With SevenNet-0 (machine-learned potential), we obtain for In16Se11S (Pm) (remark: doubtful: it relaxed to a cell whose proportions differ from the given one's by over 8%) a formation energy of -0.44 eV/atom.

With PBE, we obtain for AlScN2 (C2/m) (remark: doubtful: it includes the strain energy of another functional's geometry) a formation energy of -1.45 eV/atom.

With r2SCAN+rVV10, we obtain for Sn3GeSe8 (P-3m1) (remark: doubtful: it includes the strain energy of another functional's geometry) a formation energy of -0.36 eV/atom.

With LDA, we obtain for TiHf2CN2 (I4/mmm) (remark: doubtful: it includes the strain energy of another functional's geometry) a formation energy of -1.76 eV/atom.

Calculations on Ta4NbHfSi12 (I222) with r2SCAN yield a formation energy of -0.47 eV/atom.

With MACE-MPA-0 (machine-learned potential), we obtain for Mo5Ti (P4/mmm) a formation energy of -0.09 eV/atom.

With LAK, we obtain for MoW2S5Se (Cm) (remark: doubtful: it includes the strain energy of another functional's geometry) a formation energy of -0.81 eV/atom.

With optB88-vdW, we obtain for 3R-NbS2 a formation energy of -1.24 eV/atom. In experiments on NbS2 (phase not stated), the formation enthalpy is -356 kJ/mol (298.15 K).